{"formula": "ordered Al0.75In0.25N(010)", "sg": "Cm, No. 8", "case": "4.8 Å thick", "xc": "vdW-DF-cx", "electron affinity χ [eV]": 4.07}
{"formula": "ordered W0.6Mo0.4(001)", "sg": "C2/m, No. 12", "case": "5.0 Å thick", "xc": "PET-OMat-S (machine-learned potential)", "surface energy σ [J m-2]": 3.18}
{"formula": "ordered Ge0.375Si0.625", "sg": "P3m1, No. 156", "case": "V_Si (q = 0) defect (site 4 of 5), 32-atom supercell", "xc": "PBEsol", "mean outward displacement of first-shell atoms from the defect site [Å]": 0.386, "maximum host-atom displacement [Å]": 0.691}
{"formula": "Sn3Si3N8", "sg": "Pm", "xc": "r2SCAN", "average volume per atom [A^3/atom]": 13.3}
{"formula": "Sc3Al(0001)", "sg": "P6_3/mmc, No. 194", "case": "9.9 Å thick", "xc": "r2SCAN", "computed band gap Eg [eV]": 0.00}
{"formula": "Y2Sc3N5(100)", "sg": "C2/m, No. 12", "case": "19.1 Å thick", "xc": "PBE", "ionization energy [eV]": 3.06}
{"formula": "grattarolaite (Fe3PO7)", "case": "V_Fe (q = 0) defect, 33-atom supercell", "xc": "PBE", "remark": "not the ground state", "cell spin magnetic moment [μ_B]": 37.01, "maximum local spin moment [μ_B]": 3.942}
{"formula": "ordered ReS1.5Se0.5", "sg": "P3m1, No. 156", "xc": "PBE", "near-Fermi-level density of states (DOS, window half-width ≈ 0.4 eV) [states/eV per atom]": 0.730}